Computed values

rev-vdW-DF2 predicts that adsorbed MoCl5 on Mo(321) with preadsorbed B at 16.2 atoms/nm² (surface cell area 1.11 nm²) (remark: it may split as it lands; the search may have missed a lower arrangement of the layer) has a shortest Mo–B bond length between adsorbate and surface of 2.19 angstrom, a d_min(Mo_ads-Mo_surf) of 3.04 angstrom, a shortest Cl–Mo bond length between adsorbate and surface of 2.45 angstrom, a shortest Cl–B bond length between adsorbate and surface of 1.91 angstrom and a r_max(Mo–Cl), adsorbate-internal bonds of 2.71 angstrom.